VN (P-6m2), dissolved Ta, rich limits set by the pure elements or spontaneous vacancies, ignoring other compounds by r2SCAN (remark: this method missed its lab check) → equilibrium activation energy of diffusion by V vacancies, from its most stable site (V-rich) 7.16 eV, equilibrium activation energy of diffusion by V vacancies, from its most stable site (N-rich) 4.45 eV